Crystal  Symmetry  Case  Method  Result
Ta₂WMoAs₄  Amm2  -  PBEsol  density of states within about 0.2 eV of the Fermi level 0.414 states/eV per atom; shear modulus (Hill average) 117.3 GPa; Young's modulus (Hill average) 293.9 GPa; Poisson's ratio (Hill average) 0.252; longitudinal speed of sound in a polycrystal 5.456 km/s; transverse speed of sound in a polycrystal 3.140 km/s
L21 MnPd₂In  -  at 10 GPa  rVV10+SOC  net magnetic moment 1.00 μB/atom
HfV2N  P4/nmm  on the lattice of HfTa2N  PBEsol  computed band gap 0.00 eV
MnNi₅  Cmmm  -  HISS  net magnetic moment 1.49 μB/atom